Simulation summary

crystal  system  method  remark  result
amorphous SiO2 with 4.1 OH per nm²  HfCl4 adsorbed on a full inhibitor layer of dichlorodimethylsilane (bound by SiMe2Cl2 + H* → SiC2H6Cl* + HCl; 2.8 per nm²), 1.45 nm² cell, gas at 10 Pa  transition-state theory on optB88-vdW//r2SCAN+rVV10  not checked against measurements; one patch of a glass that a learned potential made; the slab has a lower form; with estimated vibrations  log10 of the equilibrium fractional coverage by the intact molecule, ignoring reactions (250 °C) -7.7
amorphous Si3N4 with 4.3 NH2 and 4.3 NH per nm²  (cyclopentadienyl)trimethoxohafnium adsorbed on a full inhibitor layer of acetylacetone (enol) (bound by Hacac + NH2* → C5H7O2* + NH3; 3.4 per nm²), 1.16 nm² cell, gas at 10 Pa  transition-state theory on rev-vdW-DF2//r2SCAN+rVV10  not checked against measurements; one patch of a glass that a learned potential made; the slab has a lower form; with estimated vibrations  log10 of the equilibrium fractional coverage by the intact molecule, ignoring reactions (250 °C) -7.8
bare amorphous Al2O3 surface  MoCl5 adsorbed on a full inhibitor layer of (dimethylamino)trimethylsilane (bound by SiMe3(NMe2) → SiC4H12N* + CH3*; 0.9 per nm²), 1.11 nm² cell, gas at 10 Pa  transition-state theory on HSE06-D3(BJ)//r2SCAN+rVV10  not checked against measurements; one patch of a glass that a learned potential made; with estimated vibrations  log10 of the equilibrium fractional coverage by the intact molecule, ignoring reactions (400 °C) -2.6
clean TiN (100) facet  MoO2Br2 adsorbed on a full inhibitor layer of aniline (bound by aniline → C6H6N* + ½ H2; 4.5 per nm²), 1.78 nm² cell, gas at 10 Pa  transition-state theory on rev-vdW-DF2//r2SCAN+rVV10  not checked against measurements; it binds more strongly between the inhibitors; its electronic state is in doubt; with estimated vibrations  log10 of the equilibrium fractional coverage by the intact molecule, ignoring reactions (400 °C) -11.2
bare W(110)  (cyclopentadienyl)tris(dimethylamido)hafnium adsorbed on a full inhibitor layer of C6H6 (bound by C6H6 → C6H5* + ½ H2; 2.7 per nm²), 1.48 nm² cell, gas at 10 Pa  transition-state theory on rev-vdW-DF2//r2SCAN+rVV10  not checked against measurements; with estimated vibrations  log10 of the equilibrium fractional coverage by the intact molecule, ignoring reactions (250 °C) -8.5
amorphous HfO2 film surface with an areal OH density of 6.7/nm²  HfI4 adsorbed on a full inhibitor layer of acetylacetone (enol) (bound by Hacac + OH* → C5H7O2* + H2O; 3.3 per nm²), less one molecule per cell,, 1.19 nm² cell, gas at 10 Pa  transition-state theory on HSE06-D3(BJ)//r2SCAN+rVV10  not checked against measurements; one patch of a glass that a learned potential made; with estimated vibrations  log10 of the equilibrium fractional coverage by the intact molecule, ignoring reactions (250 °C) 0.0
pristine Mo(110)  tricarbonyl(trimethylenemethane)ruthenium adsorbed on a full inhibitor layer of butanal (bound by butanal → C4H7O* + ½ H2; 5.9 per nm²), 1.54 nm² cell, gas at 10 Pa  transition-state theory on r2SCAN+rVV10  not checked against measurements; with estimated vibrations  log10 of the equilibrium fractional coverage by the intact molecule, ignoring reactions (250 °C) -9.8
pristine Ru(0001)  trimethylaluminium adsorbed on a full inhibitor layer of bis(dimethylamino)dimethylsilane (bound by SiMe2(NMe2)2 → SiC6H17N2* + ½ H2; 1.9 per nm²), 1.57 nm² cell, gas at 10 Pa  transition-state theory on rev-vdW-DF2//r2SCAN+rVV10  not checked against measurements; with estimated vibrations  log10 of the equilibrium fractional coverage by the intact molecule, ignoring reactions (250 °C) -4.9
amorphous Ta2O5 film surface with an areal OH density of 4.7/nm²  tetrakis(dimethylamido)hafnium adsorbed on a full inhibitor layer of acetic acid (bound by AcOH + OH* → C2H3O2* + H2O; 3.9 per nm²), 1.27 nm² cell, gas at 10 Pa  transition-state theory on HSE06-D3(BJ)//r2SCAN+rVV10  not checked against measurements; one patch of a glass that a learned potential made; the slab has a lower form; with estimated vibrations  log10 of the equilibrium fractional coverage by the intact molecule, ignoring reactions (250 °C) -10.9
pristine Cu(111)  triethylaluminium adsorbed, 0.88 nm² cell, gas at 10 Pa  transition-state theory on rev-vdW-DF2//r2SCAN+rVV10  this method missed its lab check on desorption; crowded by its periodic images  log10 of the equilibrium fractional coverage by the intact molecule, ignoring reactions (250 °C) -4.6